Simulation summary

Compound  Symmetry  System  Method  Remark  Result
Cl at an interstitial site in amorphous In-Ga oxide (In:Ga = 1:1 at. ratio)  -  three-coordinate chloride site when q = -1, r(Ga–Cl) = 2.51 Å, r(In–Cl) = 2.74 and 2.79 Å, E_C − E_F = 0, ½Cl2 reference state  HISS  a learned potential made the glass; not checked against measurements; one site in one model  formation energy (charge -1) -0.63 eV
rutile cell of 8 TiO2 formula units in which germanium replaces 1 of the titanium atoms  -  Cm phase, epitaxially strained in the (110) plane to match RuO2, ideal rutile parent axes ordered a ≤ b  r2SCAN+rVV10  this method missed its lab check; for one orientation of the dopants; the cell is polar, so this may be a frozen ferroelectric's response; r2SCAN+rVV10 missed a lab check of how strain shifts anatase's soft mode; undoped rutile TiO2 comes out much too soft  soft-mode frequency along a 39 cm-1; soft-mode frequency along b 39 cm-1; soft-mode frequency along c 85 cm-1; soft-mode share of the ionic permittivity along a 0.12; soft-mode share of the ionic permittivity along b 0.12; soft-mode share of the ionic permittivity along c 0.26
amorphous HfO2 with 6.7 OH per 100 Å² of surface  -  full inhibitor layer of butylamine (bound by BuNH2 + OH* → C4H10N* + H2O), grafting density 4.2 molecules/nm², 1.19 nm² simulation cell  r2SCAN+rVV10  one patch of a glass that a learned potential made; the full layer is unfavourable at 200 °C and 100 Pa  diameter of the widest opening once the most weakly held molecule is removed 3.1 Å; fraction of the surface covered by the molecules' van der Waals spheres 0.94; diameter of the widest opening 1.4 Å; mean height of the molecules' top atoms above the surface 4.2 Å
amorphous Si3N4 with 4.3×10¹⁴ cm⁻² NH2 and 4.3×10¹⁴ cm⁻² NH  -  reaction N-H* + HfCl4 → N-HfCl3* + HCl at a full inhibitor layer of 1,2-ethanedithiol (bound by ethanedithiol + NH2* → C2H5S2* + NH3; 3.4 per nm²), surface cell area 1.16 nm²  optB88-vdW//r2SCAN+rVV10  not checked against measurements; its edge-sharing tetrahedra may be unusually reactive; one patch of a glass that a learned potential made; the reference layer relaxed to a lower form; the slab has a lower form  reaction energy (from the separated reactants to the separated products) 0.29 eV
tetragonal polymorph of Hf0.5Zr0.5O2 (P42/nmc)  -  Hf16Zr16O64 SQS supercell, one configuration, matched to the polar phase's (001) plane at -1% biaxial strain, own lowest-energy orientation  DFT (LDA)  not checked against measurements  shortest edge of the pseudocubic cell 4.947 Å; middle edge of the pseudocubic cell 5.032 Å; longest edge of the pseudocubic cell 5.146 Å
bare Ir(111) surface  -  C atom (bonded to 3 H and N; one of 6 alike) of intact adsorbed ZrCp(NMe2)3, at a coverage of 0.98/nm²  r2SCAN ΔSCF on r2SCAN+rVV10 geometries  its lab check passed, but had no case like this; at best metastable, as a reacted form is lower  core-level C 1s binding energy (from the Fermi level, calibrated to one measured line) 285.27 eV
amorphous SiO2 with 4.1 OH per nm²  -  reaction Mo(CO)6 → Mo(CO)5* + CO at a full inhibitor layer of butylphosphonic acid (bound by BuPO3H2 + OH* → PC4H10O3* + H2O; 3.4 per nm²), 1.45 nm² cell  HSE06-D3(BJ)//r2SCAN+rVV10  not checked against measurements; one patch of a glass that a learned potential made; the slab has a lower form  reaction energy (from the separated reactants to the adsorbed products) 1.74 eV; reaction energy (from the separated reactants to the separated products) 1.93 eV
diamond (C)  -  manganese at a substitutional site, charge state +1, 2 unpaired electrons, free-carrier scattering neglected  HSE06 (partly with r2SCAN force constants) + T-matrix and Boltzmann transport  the same calculation in r2SCAN missed its lab check on dopants that give free carriers; leaves out scattering by the defect's spin or reorientation; rough, as it's largely extrapolated to long waves; from a small supercell, whose images affect the defect strongly  lattice thermal conductivity at 300 K (1e21 defects/cm³) 188 W/(m K)
the gas-phase dissociative electron attachment e⁻ + GeMe3(O2CH) → GeMe3⁻ + O2CH  -  -  r2SCAN-D4//ωB97X-D3(BJ)  not checked against measurements  thermochemical threshold energy at 0 K 3.08 eV
WC  P-6m2  free-standing 0.51 nm thick (10-10) film, 4 atomic layers, unlike faces with the top one C-terminated  PBEsol on rescaled r2SCAN geometries  functionals differ widely on its moments  largest atomic magnetic moment 0.06 μB; lowest atomic magnetic moment (negative if opposed to the largest) 0.00 μB; net sum of the atomic magnetic moments (per 4-atom cell) 0.09 μB
reaction H2O + GeH2(OH)(SiH3) → GeH2(OH)2 + SiH4 in aqueous solution  -  1 M undissociated species in pure water, implicit solvent only  DLPNO-CCSD(T)/CBS//B3LYP-D4 plus ωB97M-V/SMD solvation  checked against only a few measurements  Gibbs energy of reaction at 25 °C -31.3 kJ/mol
bare W(110) surface  -  F atom (bonded to Si) of intact adsorbed SiF4, at a coverage of 0.88/nm²  r2SCAN ΔSCF on r2SCAN+rVV10 geometries  its lab check passed, but had no case like this; partly dissociated, with a bond stretched by over 18%; at best metastable, as a reacted form is lower  core-level F 1s binding energy (from the Fermi level, calibrated to one measured line) 685.69 eV
aqueous cleavage of the Si-O bond of Si(OCH3)2(CH2OC(O)(C(CH3)(=CH2)))-OCH3 by OH⁻  -  3 added explicit waters, c(etchant) = 1 mol/L, along the associative path  B3LYP-D4/C-PCM  this method missed its lab check  Gibbs energy rise at 25 °C (between the two points that set ωB97M-V's barrier) 60.8 kJ/mol
a-InGaZnO4 (low density, 5.53 g/cc)  -  O atom (neighbours Ga at 1.83 Å (which has 4 O), Zn at 1.96 Å (4 O), In at 2.06 Å (5 O)), quenched structure 4, no defects, broadening of 1 eV, energy axis shifted so the ZnO peak matches experiment  r2SCAN with a full core hole  such values missed their lab check; a learned potential made the glass  onset of the O K-edge absorption (where the cross-section reaches 0.25 Mb) 531.41 eV; centroid of the O K-edge absorption (over 528 to 548 eV) 538.53 eV; peak energy of the O K-edge absorption (1st of 2 peaks) 534.5 eV; peak energy of the O K-edge absorption (2nd of 2 peaks) 540.6 eV
aqueous [GeCl3(OH)3]²⁻  -  octahedral, singlet  B3LYP-D4/C-PCM with 12 explicit outer waters  -  mean bond length from Ge to Cl 2.440 Å; mean bond length from Ge to hydroxide 1.859 Å; number of hydrogen bonds donated to the outer waters 2; number of hydrogen bonds accepted from the outer waters 9
wet-etch reaction in which HF in water breaks the Si-Si bond of silicon modeled as a Si(OH)3-SiH3 cluster  -  no further explicit waters, etchant at 1 mol/L, direct path with no adduct  PBE0-D3(BJ)/SMD//B3LYP-D4  this method missed its lab check  Gibbs energy barrier at 25 °C (largest rise from the reactants or any minimum reached first) 159.6 kJ/mol; log10 of the Eyring rate per bond in s⁻¹ (25 °C, 1 mol/L of etchant) -15.2
Ru-site Rh in amorphous Ru72B28  -  site-averaged  DFT (r2SCAN)  this method missed its lab check; a learned potential made the glass; sites were chosen for an easy hop of the host's atom  activation energy of the vacancy hop relative to Ru's own (barrier difference less binding) -0.31 eV
gas-phase reaction Al(N(CH3)2)2F → AlH(N(CH3)2)F + CH3NCH2  -  -  RPBE//PBE0-D3(BJ)  the same calculation in ωB97M-V missed its lab check on main-group barriers  activation enthalpy at 298 K (one step) 154.1 kJ/mol
gaseous TiF(NH2)  -  name: amidofluorotitanium  ωB97X-D3(BJ)  -  Ti-F distance 1.817 Å; Ti-N distance 1.918 Å; F-Ti-N angle 136 degrees
amorphous RuO2 film on Ru(0001) bearing 3.8 OH/nm² (model of the native oxide on Ru)  -  reaction O-H* + MoF6 → O-MoF5* + HF, in-plane cell area 1.57 nm², pressure of the gas 10 Pa  transition-state theory on r2SCAN+rVV10  this method missed its lab check on sticking probabilities; a higher saddle may lie on the way; a structure isn't fully relaxed; one patch of a glass that a learned potential made; the reference surface relaxed to a lower form  Arrhenius activation energy of the reaction from the adsorbed state (250 °C) 0.40 eV; log10 of the prefactor of the reaction from the adsorbed state in s⁻¹ (250 °C) 12.9; log10 of the rate constant of the reaction from the adsorbed state in s⁻¹ (250 °C) 9.1; log10 of the reverse rate constant in s⁻¹ (250 °C) 8.9; log10 of the reaction probability per collision (250 °C) 0.0
NbRh3  Pm-3m  -  PBEsol + Boltzmann transport  the same calculation in r2SCAN missed its lab check  phonon-limited resistivity at 295 K 8.01 μΩ cm; phonon-limited resistivity at 373 K 10.4 μΩ cm; phonon-limited resistivity at 673 K 19.3 μΩ cm
gas-phase reaction TiCp2Et2 → TiCp2Et + Et  -  -  a collision-limit estimate on CCSD(T)//PBE0-D3(BJ)  not checked against measurements  log10 of an upper bound on the high-pressure rate constant in s⁻¹ (200 °C) 1.5; log10 of an upper bound on the high-pressure rate constant in s⁻¹ (300 °C) 4.9; log10 of an upper bound on the high-pressure rate constant in s⁻¹ (400 °C) 7.2
five-coordinate site of ScF3(100)  -  reaction Sc* + 3 F* + SiI4(g) → Sc vacancy + ScF2I(g) + SiFI3(g) at a top Sc atom (originally bonded to 5 F), 1.62 nm² supercell  HSE06-D3(BJ)//r2SCAN+rVV10  r2SCAN+rVV10 missed its lab check on which materials etch; the vacancy's form may be peculiar to r2SCAN+rVV10  overall reaction energy per atom removed 5.54 eV
amorphous In-Ga-Zn-O (In:Ga:Zn = 1:1:4)  -  Zn atom (bonded to 4 O at 1.92 to 2.08 Å), quenched structure 1, no defects  LAK on r2SCAN geometries  such values missed their lab check; a learned potential made the glass  quadrupole coupling C_Q of ⁶⁷Zn 27.6 MHz